Simulation summary

When Co3NiSi8 [Pm-3m] is calculated with DFT (r2SCAN), the electrons per atom (filled shells, Co 3d) is 8.1, the band centre from the Fermi level (filled shells, Co 3d) is -2.36 eV, the electrons per atom (filled shells, Ni 3d) is 8.9, the band centre from the Fermi level (filled shells, Ni 3d) is -3.25 eV, the electrons per atom (filled shells, Si 3p) is 2.8 and the band centre from the Fermi level (filled shells, Si 3p) is -4.69 eV.